crystal, symmetry, system, theory, remark, result
Sc3Ni7P4, #12, "neutral nickel vacancy (V_Ni) (site 1 of 4), supercell size: 28 atoms, reference: pure elements", HSE06, doubtful: it includes the strain energy of another functional's geometry, defect formation enthalpy ΔHf 1.34 eV
Si4C, #44, "bismuth atom occupying a silicon lattice site (Bi_Si) (site 2 of 5), 1 of 40 replaced", r2SCAN, -, ΔE_sub 3.32 eV